DFT results

Q: What does LDA give for a (01-18) slab of As₃Te₄ (space group No. 166) (remark: perhaps lowered by a distortion)?
A: The surface energy is 0.38 J/m2.